Within PBEsol, Hf₄ZrNbC₂N₄ (No. 38) is found to have a mean nearest-neighbour (NN) distance of niobium for a coordination number of 6 of 2.261 Å.